Calculated properties

When an O atom (bonded to 1 In, 1 Ga and 1 Zn at 1.78 to 2.07 Å) in a-InGaZnO4 (low density, 4.75 g/cc) (pristine structure from quench run 3) is calculated with LAK on r2SCAN geometries (remark: such values missed their lab check; a learned potential made the glass; the sign means little, as η is near 1), the quadrupole coupling C_Q of ¹⁷O is 4.36 MHz.